DFT results

According to scalar-relativistic r2SCAN, the Ag + Hf system (two neutral atoms in free space) (lowest electronic state found, relative to the separate atoms) (remark: not checked against measurements; lacks spin-orbit coupling, which matters here) has an interaction energy (1.8 Å apart) of 5.690 eV, an interaction energy (2 Å apart) of 1.445 eV, an interaction energy (2.2 Å apart) of -0.446 eV and an interaction energy (2.4 Å apart) of -1.261 eV.
According to r2SCAN-D4//ωB97X-D3(BJ), the gas-phase dissociative ionization e⁻ + BH(NMe2)2 → B(NMe2)2 + H⁺ + 2 e⁻ (remark: not checked against measurements) has a thermochemical threshold energy at 0 K of 17.87 eV.